With optB88-vdW//rev-vdW-DF2, we obtain for the reaction Ru(PhEt)(chd)* + O* → Ru(cyclo[C(CHCH3)CHCHCHCHCH])(chd)* + OH* on Ru(0001) precovered with 7.5 O per nm² (1.59 nm² cell, PhEt: ethylbenzene, chd: 1,3-cyclohexadiene) (remark: the same calculation in rev-vdW-DF2 missed its lab check on clean surfaces' barriers; the clean surface's cell may differ in width) a transition-state energy relative to that on the clean surface, both referenced to the gas phase of 0.92 eV.

With RPBE//rev-vdW-DF2, we obtain for the reaction MoCp(CO)2(NO)* → Mo(CO)2(NO)* + (Cp)* on Mo(110) precovered with 1.7 (Cp) per nm² (1.75 nm² surface supercell) (remark: the barrier may be too high, as the path starts above the reactants' lowest state; the clean surface's value is doubtful) a transition-state energy relative to that on the clean surface, both referenced to the gas phase of 0.69 eV.